Calculated properties

When scandium on the hafnium site neighboring yttrium on the hafnium site in monoclinic hafnium oxide [P21/c] (charge -1, spin 1/2, about C1 symmetry, nucleus: Hf with 7 O at 2.02 to 2.21 Å, 2.17 Å from the atom with the most spin) is calculated with HSE06 hybrid DFT (remark: this charge is never the stable one; the isotropic part lacks core polarization), the A_iso(¹⁷⁷Hf) is -17.6 MHz and the ¹⁷⁷Hf anisotropic hyperfine parameter b (A∥ = a + 2b) is -0.75 MHz.
When the recoil ejection of SiF(OH) from the surface of initially bare α-quartz SiO2(0001), closed by siloxane bridges, then modified (added HF: 3.5 per nm²) (kick along the outward normal to the group SiF(OH) as a whole, which has 2 Si-O bonds to the surface and whose Si lies 2.08 Å below the highest atom, 1.44 nm² cell at 0 K) is calculated with r²SCAN molecular dynamics (remark: not checked against measurements; may be off, as the trajectory didn't conserve energy well; the threshold for a recoil of one of its atoms alone could be quite different), the threshold energy for recoil ejection of Si in the form of SiFO(OH) is 19.6 eV.
When nitrogen in an interstitial position in α-alumina [R-3c] (spin-polarized, total moment 1 μB at charge state 0 and 0 μB at charge state -1, not the lowest-energy structure but a metastable one at charge state -1) is calculated with HSE06 hybrid DFT (remark: such values missed their lab check), the E(q = 0, Req of q = -1) − E(q = 0, Req of q = 0) is 1.62 eV, the Huang–Rhys S of the final charge state 0 after a vertical transition at the geometry of charge state -1 is 24, the effective phonon frequency ħΩ for charge state 0 in the 0/-1 configuration coordinate diagram is 62 meV, the E(q = -1, Req of q = 0) − E(q = -1, Req of q = -1) is 1.62 eV, the Huang–Rhys S of the final charge state -1 after a vertical transition at the geometry of charge state 0 is 24 and the effective phonon frequency ħΩ for charge state -1 in the 0/-1 configuration coordinate diagram is 61 meV.
When aqueous-phase Si–Si bond scission by water (aided by NH3) in the Si(SiH3)2F-SiH3 cluster model of Si (with 3 extra explicit water molecules and 1 M etchant, via an associative route other than the lowest route identified) is calculated with ωB97M-V/C-PCM//B3LYP-D4 (remark: this method missed its lab check), the activation free energy at 25 °C (largest rise from the reactants or any earlier minimum) is 60.8 kJ mol⁻¹.